DFT results

crystal, case, method, remark, thermochemical threshold energy at 0 K [eV]
gas-phase dissociative ionization e⁻ + InMe(O2CH) → InMe + O2CH⁺ (rearranged) + 2 e⁻, -, r²SCAN-D4//ωB97X-D3(BJ), not checked against measurements, 10.75
"dissociative electron ionisation of an isolated IrO₂F molecule into IrOF⁺, atomic oxygen and 2 outgoing electrons", -, CCSD(T)//ωB97X-D3(BJ), not checked against measurements; some of this molecule's thresholds have a large triples correction, 14.97
"F⁻ formation from gaseous SnF₂(OH)₂ by electron-induced ion-pair dissociation, leaving SnF(OH)₂⁺", -, PBE0-D3(BJ)//ωB97X-D3(BJ), not checked against measurements, 10.03
"dissociative electron ionisation of an isolated BF(OH)₂ molecule into B(OH)₂⁺, atomic fluorine and 2 outgoing electrons", -, B2GP-PLYP-D3(BJ)//ωB97X-D3(BJ), not checked against measurements, 13.91
dissociative electron attachment to gas-phase Rh(C₂H₄) giving Rh⁻ + C₂H₄, -, r²SCAN-D4//ωB97X-D3(BJ), not checked against measurements; an atom's spin-orbit lowering may be too small, 0.90
the gas-phase ion-pair formation e⁻ + Si2H3 → SiH2⁻ + SiH⁺ + e⁻, parent molecule: disilenyl radical, CCSD(T)//ωB97X-D3(BJ), not checked against measurements, 9.21
the gas-phase dissociative ionization e⁻ + Si(OEt)4 → Si(OEt)3 + OEt⁺ (rearranged) + 2 e⁻, -, B2GP-PLYP-D3(BJ)//ωB97X-D3(BJ), not checked against measurements, 11.60
the gas-phase dissociative electron attachment e⁻ + ZrCl3(SMe) → ZrCl3 + SMe⁻, -, B2GP-PLYP-D3(BJ)//ωB97X-D3(BJ), not checked against measurements, 1.96